First-principles data

HgMn₂C [R-3m, rhombohedral], 120° magnetic spiral / DFT (PBEsol) / magnetic moment per atom: 0.00 μ_B/atom
ordered Zn₁.₅Cd₀.₅GaNO₂ [P1, triclinic], uniaxial strain ∥ [100]: +1.5% / GLLB-SC / calculated E_g: 1.99 eV
InGa₆P₆Sb [R3m, rhombohedral] / r2SCAN meta-GGA / atomic volume: 22.2 Å3/atom
PbAlBa₆Sb [P-6, hexagonal] / r2SCAN-L / calculated E_g: 0.00 eV
Au7Al [Fm-3m] / HSE06 hybrid DFT / formation energy: -0.10 eV atom⁻¹
Ga₂FeMgCa [P4/mmm, tetragonal] / PET-OMat-S (machine-learned potential) (remark: not the ground state) / formation energy: -0.16 eV atom⁻¹
Ga₂ZnPdCa [I-4m2, tetragonal], pressure: 2.5 GPa / r2SCAN meta-GGA / a-axis length: 4.181 Å / cell length c: 10.47 Å / density: 6.373 g/cm^3 / mean nearest-neighbor separation: 2.638 Å / mean bond length between the Zn site and its 4 nearest neighbours: 2.502 Å
CrInFCl₂ [P4/mmm, tetragonal], ++− spin pattern / HSE06 hybrid DFT (remark: doubtful) / calculated E_g: 1.33 eV
MnCdTe₂ [Cm, monoclinic], under biaxial strain of -1% in the (001) plane / DFT-LDA / maximum atom-resolved spin moment: 4.625 μ_B
C₃₁H₁₉N₃ [Cc, monoclinic] / RS-DDH / calculated min. direct gap: 4.180 eV
Co₇Ru₅ [P3m1, trigonal] / optB86b-vdW (remark: doubtful: it includes the strain energy of another functional's geometry) / formation energy: 0.12 eV atom⁻¹
Ga4NP2As [P3m1] / PET-MAD-S 1.6 (machine-learned potential) / formation energy: -0.31 eV atom⁻¹